Calculated properties

PdNiGe$_{2}$ [Pmc2$_{1}$], (010) surface plane, t$_{film}$ = 12.0 Å; DFT (PBEsol); specific surface energy 1.71 J m⁻²